Computed values

| Compound | Case | Method | Remark | Hf-O bond length (min) [angstrom] | Maximum Hf–O bond length [angstrom] | Bond length between surface Hf and adsorbate O [angstrom] |
|---|---|---|---|---|---|---|
| OH-terminated amorphous HfO2 (6.7 OH nm⁻²) | surface Hf atom (bonded to 6 O, and to O of the adsorbate; 3.0 Å below the adsorbate-free surface's top heavy atom) beside intact adsorbed SiMe3(OH), surface coverage 0.84 nm⁻² | r2SCAN+rVV10 | one small patch, and a learned potential made the glass | 2.05 | 2.33 | 2.32 |